Relaxed structures from a DFT study of the reaction Si-H + H2S → Si-SH + H2 of one molecule with one Si-H bond in hydrogenated amorphous silicon, with 10% H (modelled as H12Si108)

They can include metastable forms, forms that only their symmetry keeps from distorting, and reference structures, such as a clean host or a free molecule. Many lattices were held, and may come from another functional. Learned potentials proposed many of the starting structures, and made any amorphous part.

A cell of the film after the reaction, with the volatile product taken out (12 H, 1 S and 108 Si atoms), relaxed in r2SCAN+rVV10:
121
Lattice="12.8895 0.1706 -0.2173 0.1676 13.565 -0.2378 -0.2162 -0.2357 13.3633" pbc="T T T"
Si 12.355 1.956 -0.006
Si 3.94 8.937 0.144
S 11.856 4.033 0.245
Si 11.428 10.636 0.224
Si 4.719 13.207 0.217
Si 6.144 6.135 0.397
Si 8.409 5.279 0.575
H 10.998 7.111 0.638
Si 9.516 7.332 0.672
Si 0.814 11.021 0.715
H 11.207 13.297 1.099
Si 7.144 9.895 1.221
Si 3.116 3.332 1.251
H 1.819 4.071 1.268
Si 8.482 13.295 1.254
Si 6.484 12.104 1.361
H 12.309 4.092 1.516
Si 5.62 8.149 1.535
Si 7.059 1.795 1.759
Si 4.75 4.916 1.828
Si 11.919 0.807 1.917
Si 2.677 9.959 1.859
Si 3.111 13.344 1.938
Si 0.912 12.753 2.236
Si 8.136 3.758 2.348
Si 9.012 9.012 2.305
Si 10.808 10.511 2.551
H 10.881 6.565 2.967
Si 3.307 1.823 3.05
Si 9.588 12.546 3.204
H 12.723 4.673 3.319
Si 3.492 6.132 3.328
Si 3.814 11.6 3.306
Si 2.442 8.165 3.422
Si 6.38 4.714 3.545
Si 5.537 1.395 3.632
Si 5.937 12.539 3.572
Si 10.631 0.995 3.807
Si 4.844 8.132 3.788
Si 9.312 2.856 4.147
Si 10.448 6.725 4.389
Si 8.559 8.127 4.422
Si 12.338 10.337 4.431
Si 0.615 12.226 4.533
Si 6.591 6.846 4.647
Si 7.898 11.978 4.761
Si 0.362 4.603 4.936
Si 2.678 4.689 5.073
Si 5.868 3.168 5.224
Si 2.656 2.285 5.264
Si 1.025 8.38 5.283
Si 2.787 11.985 5.34
Si 10.031 4.673 5.386
Si 12.1 0.656 5.508
Si 12.435 6.816 5.588
Si 7.858 2.165 5.857
Si 8.554 10.013 5.89
Si 0.432 2.517 6.032
H 11.175 4.2 6.229
Si 10.866 10.671 6.235
Si 7.508 0.026 6.679
Si 3.303 0.459 6.718
Si 6.686 6.285 6.905
Si 11.304 12.916 6.933
Si 3.268 10.387 6.968
Si 2.699 8.085 7.069
Si 5.241 4.467 7.174
Si 8.751 5.244 7.197
Si 3.195 5.627 7.157
Si 5.39 -0.061 7.723
Si 8.3 3.112 7.908
Si 12.024 7.299 7.879
Si 7.308 10.059 7.945
Si 12.055 9.642 7.955
Si 5.212 11.239 8.09
Si 9.352 13.334 8.088
Si 1.225 10.683 8.239
Si 0.746 2.874 8.35
Si 6.583 7.912 8.617
Si 0.282 12.767 8.605
Si 1.855 0.826 8.683
Si 10.083 6.262 8.772
Si 6.232 3.319 8.973
Si 2.059 4.703 9.09
Si 9.705 1.877 9.244
Si 8.883 11.313 9.307
Si 2.502 7.975 9.47
Si 11.797 2.973 9.649
Si 5.444 1.189 9.715
Si 0.72 6.511 9.718
Si 11.044 10.468 9.925
Si 8.192 6.921 9.964
Si 4.781 7.605 10.121
Si 2.133 10.1 10.268
Si 4.276 10.996 10.252
Si 7.122 4.854 10.508
Si 12.257 12.484 10.496
Si 3.223 0.979 10.643
Si 10.811 4.956 10.602
H 12.462 2.218 10.764
Si 3.269 4.554 11.243
Si 8.91 1.772 11.406
Si 12.213 6.758 11.406
Si 8.014 11.846 11.402
Si 6.899 0.502 11.467
Si 5.246 5.763 11.485
Si 5.036 9.351 11.635
Si 3.348 12.577 11.611
Si 10.974 8.873 11.702
Si 8.878 4.093 11.86
Si 8.781 8.084 11.925
Si 1.249 11.522 11.942
Si 10.733 0.409 12.019
H 2.295 5.308 12.101
Si 7.221 9.79 12.283
Si 3.567 2.526 12.401
H 0.065 6.297 12.883
Si 9.774 12.308 12.929
H 2.783 7.629 13.042
H 0.689 1.403 13.189
Si 5.524 1.368 13.191

A cell of the film after the reaction, with the volatile product taken out (12 H, 1 S and 108 Si atoms), relaxed in r2SCAN+rVV10:
121
Lattice="12.8895 0.1706 -0.2173 0.1676 13.565 -0.2378 -0.2162 -0.2357 13.3633" pbc="T T T"
Si 12.335 1.983 0.01
Si 3.95 8.938 0.143
Si 11.439 10.638 0.223
Si 4.732 13.206 0.215
S 11.931 4.073 0.341
Si 6.146 6.139 0.395
Si 8.409 5.287 0.569
H 11.006 7.103 0.638
Si 9.526 7.334 0.673
Si 0.825 11.025 0.714
H 11.228 13.298 1.097
Si 7.156 9.896 1.22
Si 3.127 3.334 1.252
H 10.999 3.841 1.289
H 1.83 4.071 1.275
Si 8.495 13.294 1.252
Si 6.496 12.104 1.361
Si 5.63 8.153 1.536
Si 7.069 1.791 1.757
Si 4.76 4.916 1.828
Si 11.932 0.809 1.923
Si 2.688 9.96 1.858
Si 3.128 13.346 1.938
Si 0.929 12.758 2.233
Si 8.139 3.758 2.347
Si 9.023 9.014 2.306
Si 10.819 10.512 2.551
H 10.89 6.565 2.965
Si 3.319 1.826 3.051
Si 9.599 12.546 3.203
H 12.741 4.669 3.295
Si 3.503 6.132 3.329
Si 3.826 11.6 3.305
Si 2.452 8.164 3.42
Si 6.389 4.718 3.547
Si 5.549 1.395 3.632
Si 5.949 12.539 3.572
Si 10.64 0.994 3.81
Si 4.855 8.133 3.789
Si 9.318 2.855 4.147
Si 10.46 6.725 4.388
Si 8.572 8.128 4.422
Si 12.35 10.338 4.429
Si 0.627 12.228 4.531
Si 6.603 6.85 4.648
Si 7.909 11.977 4.76
Si 0.369 4.6 4.913
Si 2.684 4.69 5.073
Si 5.878 3.169 5.223
Si 2.667 2.286 5.265
Si 1.034 8.378 5.281
Si 2.799 11.986 5.339
Si 10.041 4.673 5.384
Si 12.114 0.659 5.508
Si 12.45 6.808 5.584
Si 7.866 2.164 5.859
Si 8.567 10.013 5.889
Si 0.441 2.524 6.029
H 11.185 4.196 6.223
Si 10.879 10.672 6.234
Si 7.519 0.024 6.679
Si 3.315 0.46 6.718
Si 6.698 6.286 6.905
Si 11.317 12.916 6.931
Si 3.28 10.386 6.966
Si 2.709 8.084 7.067
Si 5.253 4.468 7.174
Si 8.763 5.244 7.197
Si 3.205 5.626 7.155
Si 5.401 -0.063 7.722
Si 8.313 3.112 7.908
Si 12.035 7.297 7.875
Si 7.321 10.058 7.944
Si 12.067 9.641 7.952
Si 5.224 11.237 8.089
Si 9.364 13.333 8.086
Si 1.237 10.683 8.237
Si 0.754 2.874 8.349
Si 6.597 7.91 8.618
Si 0.295 12.767 8.603
Si 1.867 0.828 8.682
Si 10.099 6.256 8.771
Si 6.245 3.319 8.974
Si 2.07 4.702 9.088
Si 9.716 1.874 9.244
Si 8.896 11.311 9.306
Si 2.513 7.974 9.468
Si 5.456 1.189 9.713
Si 11.807 2.972 9.652
Si 0.731 6.511 9.715
Si 11.057 10.465 9.924
Si 8.206 6.915 9.963
Si 4.793 7.605 10.119
Si 2.145 10.099 10.267
Si 4.288 10.995 10.251
Si 7.135 4.848 10.514
Si 12.27 12.483 10.494
Si 3.235 0.979 10.642
Si 10.822 4.952 10.607
H 12.471 2.213 10.765
Si 3.28 4.551 11.24
Si 8.921 1.772 11.406
Si 12.225 6.754 11.404
Si 8.024 11.845 11.399
Si 6.911 0.502 11.464
Si 5.256 5.761 11.481
Si 5.048 9.349 11.634
Si 3.361 12.577 11.609
Si 10.986 8.871 11.703
Si 8.901 4.093 11.861
Si 8.793 8.082 11.923
Si 1.262 11.521 11.941
Si 10.744 0.41 12.016
H 2.307 5.305 12.099
Si 7.233 9.788 12.281
Si 3.579 2.526 12.402
H 0.081 6.29 12.879
Si 9.784 12.308 12.923
H 2.795 7.628 13.043
Si 5.536 1.367 13.189
H 0.667 1.51 13.188
